We ran rev-vdW-DF2 on solid Zr2(thd)2(OiPr)6 (molecular crystal, space group P-1, 1 formula unit per primitive cell, an ordered model of a disordered crystal) and found that its density is 1.272 g/cm³ and its lowest optical phonon wavenumber at Γ is 33 cm-1. We ran r²SCAN+rVV10 on monoclinic (P21/c) Hf0.5Zr0.5O2 with W on 6.25% of the cation sites and compensating vacancies on 3.12% of the cation sites (stress-free, one quasi-random Zr15Hf14W2O64 cell) and found that its density is 7.935 g/cm³ and its effective polar phonon frequency is 340 cm-1.